Calculated properties

Task: estimate the DFT-PBEsol result for Ge-doped t-ZrO2 (P42/nmc) at 12.5% of cation sites, with dopants filling successive neighbouring cation planes perpendicular to the polar-phase b axis (Zr28Ge4O64 supercell, cell shape and volume relaxed to zero stress) (remark: not checked against measurements).
Answer: shortest edge of the pseudocubic cell 5.014 Å, middle edge of the pseudocubic cell 5.084 Å and longest edge of the pseudocubic cell 5.131 Å

Task: estimate the DFT-r2SCAN result for tetragonal (P42/nmc) HfO2 co-doped with 3.12 at.% Si and 3.12 at.% Ti (cation basis) (cell and ions relaxed to zero stress, single Hf30SiTiO64 SQS cell) (remark: not checked against measurements; the tetragonal cell is distorted, and is tetragonal only on average).
Answer: shortest edge of the pseudocubic cell 5.051 Å, middle edge of the pseudocubic cell 5.052 Å and longest edge of the pseudocubic cell 5.206 Å

Q: What does DFT (LDA) give for monoclinic ZrO2, space group P21/c, with Ce substituted on 6.25% of the cation sublattice (coherent with the (001) plane of the polar phase at +1% biaxial strain, in its own most stable orientation, one SQS supercell (Zr30Ce2O64)) (remark: not checked against measurements)?
A: The shortest edge of the pseudocubic cell is 5.094 Å, the middle edge of the pseudocubic cell is 5.217 Å and the longest edge of the pseudocubic cell is 5.281 Å.

Q: What does DFT-r2SCAN give for tetragonal (P42/nmc) HfO2:Ca with Ca at a cation-site fraction of 3.12% and compensating V_O at an O-site fraction of 1.56% (coherent with the (111) plane of the polar phase at +1% biaxial strain, in its own most stable orientation, one SQS supercell (Hf31CaO63)) (remark: not checked against measurements; the tetragonal cell is distorted, and is tetragonal only on average)?
A: The shortest edge of the pseudocubic cell is 5.071 Å, the middle edge of the pseudocubic cell is 5.105 Å and the longest edge of the pseudocubic cell is 5.190 Å.

Q: What does DFT (LDA) give for tetragonal (P42/nmc) Hf0.5Zr0.5O2 with La on 6.25% of the cation sites and compensating vacancies on 1.56% of the O sites (clamped to the polar phase's (001) plane at -3% biaxial strain, in its own lowest orientation, one quasi-random Hf15Zr15La2O63 cell) (remark: not checked against measurements; the tetragonal cell is distorted, and is tetragonal only on average)?
A: The shortest edge of the pseudocubic cell is 4.872 Å, the middle edge of the pseudocubic cell is 5.068 Å and the longest edge of the pseudocubic cell is 5.205 Å.

Q: What does DFT-HSE06 give for monoclinic (P21/c) HfO2 with Mn on 9.38% of the cation sites and compensating vacancies on 4.69% of the O sites (stress-free, one quasi-random Hf29Mn3O61 cell) (remark: not checked against measurements)?
A: The shortest edge of the pseudocubic cell is 5.143 Å, the middle edge of the pseudocubic cell is 5.144 Å and the longest edge of the pseudocubic cell is 5.301 Å.

Q: What does DFT-PBEsol give for monoclinic (P21/c) Hf0.5Zr0.5O2 with La on 12.5% of the cation sites and Ta on 12.5% of the cation sites (stress-free, one quasi-random Hf12Zr12La4Ta4O64 cell) (remark: not checked against measurements)?
A: The shortest edge of the pseudocubic cell is 5.163 Å, the middle edge of the pseudocubic cell is 5.263 Å and the longest edge of the pseudocubic cell is 5.311 Å.

Task: estimate the r2SCAN+rVV10 result for monoclinic (P21/c) Hf0.5Zr0.5O2 with Y on 3.12% and Sc on 3.12% of cation sites and compensating vacancies on 1.56% of O sites (cell and ions relaxed to zero stress, single Hf15Zr15YScO63 SQS cell) (remark: not checked against measurements).
Answer: shortest edge of the pseudocubic cell 5.125 Å, middle edge of the pseudocubic cell 5.212 Å and longest edge of the pseudocubic cell 5.276 Å